We ran DFT-r2SCAN on pyroxene-type GaBiO3 (300 K) and found that its third- to second-order force ratio F3/F2 in percent at classical thermal displacements is 16, its percent 4-phonon contribution to τ⁻¹ of heat-carrying phonons is 12 and its percent of lattice heat conduction due to interband phonon tunneling is 15.